Simulation summary

HSE06 ΔSCF on r²SCAN geometries run on amorphous InGaZnO4 of low density (5.24 g/cm³), Zn atom (neighbours O at 1.94, 1.95, 2.08 and 2.08 Å; nearest metal Zn at 3.09 Å; 2.57 Å from the defect) at interstitial H (charge +1; as a hydroxyl; nearest metals Zn at 2.5 Å, Zn at 2.6 Å, Ga at 3.3 Å, Zn at 3.4 Å and In at 3.4 Å) (remark: not checked against measurements; a learned potential made the glass; includes a lasting rearrangement of the glass; without the cell's charged background, about 0.2 eV higher per unit of positive charge) finished: core-level Zn 2p binding-energy shift (relative to its element's mean in the defect-free film) = 0.18 eV
HSE06 ΔSCF on r²SCAN geometries run on amorphous gallium zinc oxide with an atomic Ga:Zn ratio of 1:2, Zn atom (neighbours O at 1.85, 1.90, 2.03 and 2.31 Å; nearest metal Zn at 2.82 Å; 2.3 Å from the defect) at an O vacancy (charge +2; the missing O was bonded to 1 Ga and 2 Zn; nearest metals Zn at 2.3 Å, Zn at 2.6 Å, Ga at 2.9 Å, Zn at 3.1 Å and Zn at 3.1 Å) (remark: not checked against measurements; a learned potential made the glass; without the cell's charged background, about 0.2 eV higher per unit of positive charge) finished: core-level Zn 2p binding-energy shift (relative to its element's mean in the defect-free film) = 0.56 eV
HSE06 ΔSCF on r²SCAN geometries run on amorphous In-Ga-Zn oxide (In:Ga:Zn = 2:1:2), Zn atom (neighbours O at 1.92, 1.96, 2.04 and 2.04 Å; nearest metal Ga at 2.89 Å; 2.39 Å from the defect) at an O vacancy (charge +2; the missing O was bonded to 2 In, 1 Ga and 1 Zn; nearest metals Ga at 2.1 Å, Zn at 2.4 Å, In at 2.4 Å, In at 2.7 Å and Ga at 3.0 Å) (remark: not checked against measurements; a learned potential made the glass; includes a lasting rearrangement of the glass; without the cell's charged background, about 0.2 eV higher per unit of positive charge) finished: core-level Zn 2p binding-energy shift (relative to its element's mean in the defect-free film) = 0.39 eV
r²SCAN ΔSCF run on amorphous gallium zinc oxide with an atomic Ga:Zn ratio of 1:5, Zn atom (with a share of the trapped electrons; neighbours O at 2.02, 2.03 and 2.11 Å; nearest metal Zn at 2.51 Å; 1.54 Å from the defect) at an O vacancy (charge 0; the missing O was bonded to 1 Ga and 3 Zn; nearest metals Zn at 1.5 Å, Zn at 1.6 Å, Zn at 1.6 Å, Ga at 2.6 Å and Zn at 3.2 Å) (remark: not checked against measurements; a learned potential made the glass) finished: core-level Zn 2p binding-energy shift (relative to its element's mean in the defect-free film) = 0.00 eV
r²SCAN ΔSCF run on amorphous In-Zn oxide (In:Zn = 1:5), Zn atom (with a share of the trapped electrons; neighbours O at 1.92 and 1.98 Å; nearest metal Zn at 2.49 Å; 3.0 Å from the defect) at interstitial H (charge -1; as a hydroxyl; nearest metals Zn at 2.4 Å, Zn at 2.4 Å, Zn at 2.4 Å, Zn at 2.6 Å and Zn at 2.7 Å) (remark: not checked against measurements; a learned potential made the glass; metals trap two of the electrons, and in HSE06 such forms are almost never as stable as charge +1; includes a lasting rearrangement of the glass; without the cell's charged background, about 0.2 eV higher per unit of positive charge) finished: core-level Zn 2p binding-energy shift (relative to its element's mean in the defect-free film) = 0.73 eV
HSE06 ΔSCF on r²SCAN geometries run on amorphous gallium zinc oxide with an atomic Ga:Zn ratio of 1:1, Zn atom (neighbours O at 1.93, 1.95, 1.95 and 2.06 Å; nearest metal Ga at 2.88 Å; 2.94 Å from the defect) at interstitial H (charge +1; as a hydroxyl; nearest metals Ga at 2.4 Å, Zn at 2.6 Å, Zn at 2.9 Å, Ga at 3.2 Å and Zn at 3.2 Å) (remark: not checked against measurements; a learned potential made the glass; includes a lasting rearrangement of the glass; without the cell's charged background, about 0.2 eV higher per unit of positive charge) finished: core-level Zn 2p binding-energy shift (relative to its element's mean in the defect-free film) = 0.18 eV
r²SCAN ΔSCF run on amorphous mixed oxide of indium, gallium and zinc in the atomic proportions 1:3:6, Zn atom (neighbours O at 1.98, 2.00 and 2.05 Å; H at 1.62 Å; nearest metal Zn at 3.00 Å; 1.62 Å from the defect) at an O vacancy with one H 2.9 Å away (charge -1; as H on metal; the missing O was bonded to 1 Ga and 2 Zn; the metals nearest to the vacant site are Ga at 1.5 Å, Zn at 1.7 Å, Zn at 1.8 Å, Zn at 2.7 Å and Ga at 3.3 Å) (remark: not checked against measurements; a learned potential made the glass; metals trap two of the electrons, and in HSE06 such forms are almost never as stable as charge +1; without the cell's charged background, about 0.2 eV higher per unit of positive charge) finished: core-level Zn 2p binding-energy shift (relative to its element's mean in the defect-free film) = -0.04 eV
HSE06 ΔSCF on r²SCAN geometries run on amorphous In-Zn oxide (In:Zn = 1:2), Zn atom (with a share of the trapped electrons; neighbours O at 1.90 and 2.05 Å; nearest metal Zn at 2.39 Å; 1.72 Å from the defect) at an O vacancy (charge 0; the missing O was bonded to 1 In and 3 Zn; nearest metals Zn at 1.7 Å, Zn at 1.8 Å, In at 2.2 Å, Zn at 2.7 Å and In at 3.0 Å) (remark: not checked against measurements; a learned potential made the glass; it may ionize in a larger cell; includes a lasting rearrangement of the glass) finished: core-level Zn 2p binding-energy shift (relative to its element's mean in the defect-free film) = 0.06 eV